DFT results

| Formula | Symmetry | System | Functional | on-site IFC of Mg (softest axis) [eV/Å²] | on-site IFC of Mg (intermediate axis) [eV/Å²] | on-site force constant of Mg along the stiffest direction [eV/Å²] |
|---|---|---|---|---|---|---|
| rutile SnO2 | P42/mnm | Mg on Sn's site, charge -1, 1 unpaired electron | hybrid DFT (HSE06) | 7.6 | 11.8 | 12.5 |